## Fe-Rh-Pt compound FeRh<sub>4</sub>Pt<sub>5</sub> (space group Pmmm)
r2SCAN meta-GGA results
cell volume per atom: 14.5 Å3/atom